- Al₃NiCoRu [P4mm], -1% biaxial strain in the (110) plane: rMS-RPBEl cell volume per atom 12.1 Å³ per atom
- Mg2Zn4Se3S2Te [P1]: r2SCAN+SOC average electron effective mass 0.17 m_e
- Sn₂Pb₃S₄Se [R3m], -0.8% biaxial strain in the (0001) plane: PET-OMAD-S (machine-learned potential) elastic strain energy 0.539 meV per atom, mean in-plane normal stress in the tension-positive convention -0.424 GPa
- TiVP [Pmmn]: vdW-DF-cx (remark: doubtful: it includes the strain energy of another functional's geometry) E_form -1.11 eV atom⁻¹